With GGA-PBEsol, we obtain for the Ga impurity on the (111) surface of copper [Fm-3m, No. 225] (unreconstructed, with the B step (close-packed, with a triangular microfacet), on the vicinal (332) surface with terraces 11.7 Å wide, one Ga per 7.6 Å of step, with Ga in place of a step-edge Cu atom) a Δz above the unrelaxed step-edge atoms of -0.03 Å, an in-plane offset Δx from the unrelaxed step edge in the step-down direction of -0.05 Å and a closest Ga-Cu contact of 2.52 Å.